{"compound": "InGaPAs", "space_group": "#25", "method": "GGA-PBEsol", "softest optical mode frequency at q = 0 (negative if unstable) [cm-1]": 67.71}
{"compound": "PtNiGeSi", "space_group": "#11", "system": "uniaxially strained by +1.5% along [010]", "method": "PET-MAD-S 1.6 (machine-learned potential)", "atomic volume [A^3/atom]": 14.3}
{"compound": "NbWO5", "space_group": "Amm2", "system": "+2.4% biaxial strain in the (001) plane", "method": "GGA-PBEsol", "electronic density of states near the Fermi level (within about 0.2 eV) [states/eV per atom]": 0.451, "strain energy per atom [meV atom⁻¹]": 21.90, "mean in-plane normal stress in the tension-positive convention [GPa]": 10.78}
{"compound": "BaSrTi2O6", "space_group": "#123", "system": "P4/mmm-type order, 67% pairs of dissimilar atoms", "method": "HSE03", "remark": "doubtful: it includes the strain energy of another functional's geometry", "energy relative to the I4mm ordering [meV atom⁻¹]": 1.040}